DFT results

A neutral missing I atom (v$_{I}$) (site 2 of 2) in NbCl$_2$I$_2$ [Immm] (40-atom supercell, elemental reference states) was studied in DFT (PBEsol) (remark: doubtful: it includes the strain energy of another functional's geometry), where its defect formation energy equals 2.03 eV.